Calculated properties

1. monoclinic Sr₃ScP₃ in P2₁/c, strontium vacancy (V_Sr), Wyckoff position 4e at (0.31, 0.74, 0.79): hybrid DFT (HSE06) (remark: further charges may be stable) transition level above valence band (+3/+2) 0.33 eV, transition level below conduction band (+3/+2) 2.02 eV, transition level above valence band (+2/-2) 0.75 eV, transition level below conduction band (+2/-2) 1.60 eV
2. m-ZrO₂, germanium-tantalum pair (Ge_Zr–Ta_Zr): PBE0 transition level above valence band (+2/+1) 0.70 eV, transition level above valence band (+1/-1) 3.97 eV
3. Li2CaGeO4 in I-42m, Li vacancy: hybrid DFT (HSE06) (remark: further charges may be stable) transition level above valence band (+1/0) 0.61 eV, transition level below conduction band (+1/0) 5.57 eV, transition level above valence band (0/-1) 0.83 eV, transition level below conduction band (0/-1) 5.35 eV
4. tetragonal CuAl₃As₂Se₂ in P4̄m2, arsenic-site oxygen (O_As): hybrid DFT (HSE06) (remark: further charges may be stable) transition level above valence band (+1/-1) 1.04 eV, transition level below conduction band (+1/-1) 0.99 eV
5. triclinic CuZn₃InS₅ in P1, zinc vacancy (V_Zn), 1a site at (0.99, 0.4, 0.79): r2SCAN with HSE06 band edges (remark: further charges may be stable) transition level above valence band (-1/-2) 0.78 eV, transition level below conduction band (-1/-2) 1.39 eV
6. triclinic Ba₃Si₂B₆O₁₆ in P1̄, boron-site beryllium (Be_B), 2i site at (0.32, 0.76, 0.3): r2SCAN with HSE06 band edges transition level above valence band (0/-1) 1.20 eV, transition level below conduction band (0/-1) 6.17 eV
7. sulvanite-type Cu₃VTe₄, copper interstitial (Cuᵢ): r2SCAN+rVV10 with HSE06 band edges transition level above valence band (+1/0) 0.70 eV, transition level below conduction band (+1/0) 0.39 eV
8. calcite-type ZnCO₃, lithium interstitial defect (Liᵢ): r2SCAN with HSE06 band edges (remark: further charges may be stable) transition level above valence band (+1/0) 4.48 eV, transition level below conduction band (+1/0) 1.34 eV
9. triclinic WO₃ in P1̄, oxygen-site nitrogen (N_O), 2i site at (0.22, 0.03, 1.01): hybrid DFT (HSE06) transition level above valence band (+1/-1) 1.60 eV, transition level below conduction band (+1/-1) 1.37 eV
10. tetragonal MgAl₂SiN₄ in I4̄2m, aluminum vacancy (V_Al): hybrid DFT (HSE06) transition level above valence band (-2/-3) 3.06 eV, transition level below conduction band (-2/-3) 1.42 eV
11. C in Fd-3m, Be on C's site next to Be on C's site: DFT (r2SCAN) transition level above valence band (+1/0) -0.03 eV, transition level above valence band (0/-1) 0.81 eV, transition level above valence band (-1/-2) 1.41 eV
12. ScPSe3S in P-1, Se vacancy, site 2i at 0.12 0.54 0.79: DD-RSH-CAM (remark: further charges may be stable) transition level above valence band (+2/+1) 0.35 eV, transition level below conduction band (+2/+1) 2.00 eV, transition level above valence band (+1/0) 0.77 eV, transition level below conduction band (+1/0) 1.58 eV
13. hexagonal CaCuSb in P6₃/mmc, antimony-site carbon (C_Sb): r2SCAN with HSE06 band edges transition level above valence band (0/-1) 0.01 eV, transition level below conduction band (0/-1) 0.29 eV
14. BaWO4 in P21/c, interstitial Ba: r2SCAN with HSE06 band edges (remark: further charges may be stable) transition level above valence band (+2/+1) 3.85 eV, transition level below conduction band (+2/+1) 1.28 eV
15. wurtzite MgTe, tellurium-site fluorine (F_Te): hybrid DFT (HSE06) transition level above valence band (+1/-1) 2.55 eV, transition level below conduction band (+1/-1) 0.82 eV
16. B-Ta₂O₅, molybdenum interstitial defect (Moᵢ): r2SCAN with HSE06 band edges transition level above valence band (+6/+5) 2.00 eV, transition level below conduction band (+6/+5) 2.69 eV, transition level above valence band (+3/+2) 3.30 eV, transition level below conduction band (+3/+2) 1.40 eV, transition level above valence band (+2/+1) 3.35 eV, transition level below conduction band (+2/+1) 1.35 eV
17. triclinic Mg₂V₂O₇ in P1̄, oxygen-site fluorine (F_O), 2i site at (0.13, 0.46, 0.79): r2SCAN with HSE06 band edges transition level above valence band (+1/0) 2.78 eV, transition level below conduction band (+1/0) 1.53 eV, transition level above valence band (0/-1) 4.18 eV, transition level below conduction band (0/-1) 0.14 eV
18. tetragonal Sr₂GaNbO₆ in I4/m, oxygen vacancy (V_O), Wyckoff position 4e at (0, 0, 0.25): DD-RSH-CAM (remark: further charges may be stable) transition level above valence band (+2/0) 4.36 eV, transition level below conduction band (+2/0) 1.76 eV, transition level above valence band (0/-1) 4.66 eV, transition level below conduction band (0/-1) 1.47 eV, transition level above valence band (-1/-2) 5.19 eV, transition level below conduction band (-1/-2) 0.93 eV
19. monoclinic As₂Se₂S in C2/m, arsenic-site tin (Sn_As), 4i site at (0.11, 0, 0.42): r2SCAN+rVV10 with HSE06 band edges transition level above valence band (+1/-1) 0.24 eV, transition level below conduction band (+1/-1) 0.87 eV
20. monoclinic Ag₂Ga₂SeS₃ in C2, selenium vacancy (V_Se): r2SCAN with HSE06 band edges transition level above valence band (+2/0) 0.70 eV, transition level below conduction band (+2/0) 1.33 eV, transition level above valence band (0/-1) 1.46 eV, transition level below conduction band (0/-1) 0.57 eV, transition level above valence band (-1/-2) 1.92 eV, transition level below conduction band (-1/-2) 0.11 eV
21. AlN, aluminum vacancy (V_Al): r2SCAN with HSE06 band edges transition level above valence band (-2/-3) 3.19 eV, transition level below conduction band (-2/-3) 2.41 eV
22. orthorhombic Y₃TaO₇ in Cmcm, oxygen vacancy (V_O), site multiplicity 16, Wyckoff letter h, frac. coords 0.2 0.38 0.53: DD-RSH-CAM (remark: The perfect crystal gains by a distortion that a defect or a carrier set off in another calculation, so it is probably unstable at 0 K, and these numbers are for the undistorted form) transition level above valence band (+2/0) 4.81 eV, transition level below conduction band (+2/0) 1.65 eV, transition level above valence band (0/-1) 4.87 eV, transition level below conduction band (0/-1) 1.59 eV, transition level above valence band (-1/-2) 5.11 eV, transition level below conduction band (-1/-2) 1.35 eV
23. quartz (SiO₂) in P3₂21, carbon-carbon pair (C_Si–C_Si): hybrid DFT (HSE06) (remark: the host may rearrange around C_Si–C_Si(-1); the host may rearrange around C_Si–C_Si(-2); some electrons of C_Si–C_Si(-2) may be the host's own) transition level above valence band (-1/-2) 7.01 eV, transition level below conduction band (-1/-2) 0.77 eV
24. tetragonal CuMg₂GaSe₄ in I4̄2m, selenium vacancy (V_Se): r2SCAN with HSE06 band edges transition level above valence band (+2/0) 0.79 eV, transition level below conduction band (+2/0) 1.43 eV